Crystal; Symmetry; Method; Remark; Result
LiBaPrO₃; P2₁/m; HSE; 4f levels left out; theoretical minimum direct energy gap 4.16 eV
Bi₃CmRu₄O₁₄; R-3m; HSE; -; theoretical minimum direct energy gap 1.02 eV
Cs3GdSb2O6; P-3m1; r²SCAN; -; "theoretical minimum direct energy gap 3.14 eV; theoretical E_g (with SOC) 3.03 eV"
UNp₂O₆; Immm; HSE; -; theoretical minimum direct energy gap 2.00 eV
Fr2TlScF6; Fm-3m; HSE; -; "theoretical minimum direct energy gap 6.56 eV; theoretical E_g (with SOC) 5.96 eV; theoretical spin-orbit-corrected direct band-gap energy 6.12 eV"
C11H12N4O3S; P-1; HSE; -; "theoretical minimum direct energy gap 3.55 eV; theoretical E_g (with SOC) 3.52 eV"
Na2Lu(CO3)(PO4); P21/m; HSE; -; "theoretical minimum direct energy gap 6.38 eV; theoretical E_g (with SOC) 6.35 eV"
RbSc₃F₁₀; Pmma; HSE; -; "theoretical minimum direct energy gap 8.31 eV; theoretical E_g (with SOC) 8.23 eV"